First-principles data

Calculations on CH3CH2C(O)CHCHCHC(a) → CH3CH2C(O)CHCCHC(a) + H(a) on the Ru(0001) facet with rev-vdW-DF2 (remark: this method missed its lab check) yield an intrinsic activation energy of the surface step, from the adsorbed reactant of 0.37 eV.